DFT results

[GGA-PBEsol] As1 K1 Na1 Rb1 in P63mc: Voigt–Reuss–Hill shear modulus = 9.54 GPa, E_Hill = 23.81 GPa, C11 = 32.32 GPa, C12 = 11.14 GPa, C13 = 9.00 GPa
[PET-OMat-S (machine-learned potential)] Au1 Pt4 U1 in F-43m: Voigt–Reuss–Hill shear modulus = 89.36 GPa, E_Hill = 232.4 GPa, C11 = 280.6 GPa, C12 = 151.1 GPa, C44 = 110.8 GPa, Poisson's ratio from the Hill-averaged bulk and shear moduli = 0.301